compound, space group, system, method, remark, result
homogeneous gas reaction in which Ta(C2H5)(CH3)3Cl and Zn(C2H5)2 swap ligands to yield Ta(C2H5)2(CH3)3 and Zn(C2H5)Cl, -, -, ωB97X-D3(BJ), -, Ta-Cl distance (reacting bond in the first reactant) 2.37 Å; Ta-Cl Mayer bond order (reacting bond in the first reactant) 1.06; Hirshfeld charge on the Ta in the first reactant 0.71 e; Zn-C distance (reacting bond in the second reactant) 1.96 Å; Zn-C Mayer bond order (reacting bond in the second reactant) 0.97; Hirshfeld charge on the Zn in the second reactant 0.48 e
As dangling bond (backed by two Ga and one As) with S in place of the As near the interface of Al2O3 on As-terminated GaAs(001), -, "site in GaAs, distance to interface 2 = 1.2 Å, lower (001) face with As termination, next to Al2O3", DFT-r2SCAN, one site in one model; shallow levels aren't counted, stable charge with the Fermi level at the VBM of GaAs 0.00 e; stable charge with the Fermi level at the CBM of GaAs -2 e
Pb, "Fm-3m, no. 225", "cleavage along the (111) plane, interlayer spacing 2.88 Å at the cleavage plane", r2SCAN+rVV10 on r2SCAN geometries, not checked against measurements, "relaxed work of separation (both faces together, in the 1×1 cell) 0.900 J/m²; rigid work of separation (both faces together, unrelaxed) 0.975 J/m²; peak traction (in rigid separation, estimated at r2SCAN's peak opening) 4.83 GPa"
"antipolar Hf0.5Zr0.5O2 (orthorhombic, Pbca, No. 61) with cation-site occupancies of 6.25% La and 6.25% Gd and a compensating O-site vacancy fraction of 3.12%", -, "0 GPa, Hf14Zr14La2Gd2O62 quasirandom supercell, single configuration", r2SCAN+rVV10, not checked against measurements, energy relative to the polar Pca21 phase -1.1 meV per formula unit
Ge-doped cubic BN (F-43m) with 6.25% of the N sites substituted (5.3×10²¹ cm⁻³), -, "periodically repeated neutral impurity with -43m point symmetry, at the pure host's r2SCAN lattice constants, SOC not included", DFT-r2SCAN, "not checked against measurements; another form is close in energy, and other methods may prefer it; its carriers are neither clearly free nor bound; the valence band edge is ill-defined", calculated mean energy of the minority-spin Ge p level in the gap (above the valence band edge) 1.85 eV; calculated bottom of the minority-spin Ge p level in the gap (above the valence band edge) 1.46 eV; calculated top of the minority-spin Ge p level in the gap (above the valence band edge) 2.33 eV; filling of the minority-spin Ge p level in the gap 70 %; share on Ge of the minority-spin Ge p level in the gap 35 %
lone Mn ad-atom on Pt(100), -, -, transition-state theory on RPBE with r2SCAN+rVV10's prefactor, the same calculation in r2SCAN+rVV10 missed its lab check on barriers, rate per path of hopping in the easiest direction (25 °C) 0.042 s⁻¹; rate per path of hopping in the easiest direction (100 °C) 27 s⁻¹; rate per path of hopping in the easiest direction (250 °C) 43000 s⁻¹; rate per path of hopping in the easiest direction (400 °C) 2.6e+06 s⁻¹
diamond cubic Si, Fd-3m, "Se on Si's site next to Sn on Si's site, in its lowest form at each charge", DFT-HSE06, -, change in formation energy at a hydrostatic volume change of -1.5% (charge 0) 135 meV; change in formation energy at a hydrostatic volume change of +1.5% (charge 0) -135 meV; change in formation energy at -2% biaxial strain in the (001) plane in the most favourable orientation (charge 0) 164 meV; change in formation energy at +2% biaxial strain in the (001) plane in the most favourable orientation (charge 0) -293 meV; change in formation energy at -1% strain under uniaxial stress along [110] in the most favourable orientation (charge 0) 28 meV; change in formation energy at +1% strain under uniaxial stress along [110] in the most favourable orientation (charge 0) -87 meV
gas-phase ligand exchange AlH(CH3)2 + Si(CH3)3(N(CH3)2) → AlH(N(CH3)2)(CH3) + Si(CH3)4, -, -, ωB97X-D3(BJ), -, Al-N distance (new bond in the first product) 1.78 Å; Al-N Mayer bond order (new bond in the first product) 1.17; Hirshfeld charge on the Al in the first product 0.53 e; Si-C distance (new bond in the second product) 1.88 Å; Si-C Mayer bond order (new bond in the second product) 1.12; Hirshfeld charge on the Si in the second product 0.39 e
Fe_2 cluster on the clean GaAs(110) surface, -, "lowest-energy structure found, unreacted with the surface", HSE06+D3(BJ)//r2SCAN+rVV10, the same calculation in r2SCAN+rVV10 missed its lab check; an atom lies within the surface; rests on an intact structure that is metastable against reacting with the surface, binding energy per atom against isolated adatoms (positive if bound) 0.25 eV; energy to detach one atom as an isolated adatom 0.49 eV; binding energy per atom against free atoms (positive if bound) 2.20 eV
H interstitial in amorphous In-Sn-Zn-O (In:Sn:Zn = 3:1:2), -, -, DD-PBE0, a learned potential made the glass; not checked against measurements; in r2SCAN it would probably ionise first at some sites; a larger cell would probably lower r2SCAN's barrier at some sites, "standard deviation over sites of the lowest single-hop barrier (charge -1, H moves among the metals) 0.53 eV"
"BaTiO3 (perovskite, 8 f.u. cell, 1 In in place of Ti, 1 F in place of O)", -, "stress-free P1 cell, most stable ordering found, pseudocubic frame with a ≤ b ≤ c", DFT (LDA), "not checked against measurements; the cell is polar, so this may be a frozen ferroelectric's response; includes local shifts around the defects", ionic polarization from formal charges 15.5 μC/cm²
antipolar orthorhombic (Pbca) Hf0.5Zr0.5O2 with Gd on 12.5% of the cation sites and compensating vacancies on 3.12% of the O sites, -, "clamped to the polar phase's (001) plane at 0% biaxial strain, in its own lowest orientation, one quasi-random Hf14Zr14Gd4O62 cell", r2SCAN+rVV10, -, mean Bader charge of Gd 2.21 e; mean Bader charge of Hf 2.72 e; mean Bader charge of Zr 2.68 e; mean Bader charge of O -1.36 e